Computed values

Compound	Symmetry	Method	Formation energy [eV/atom]
monoclinic Cs4Cu5Al3F24	C2/m	r2SCAN+U	-2.85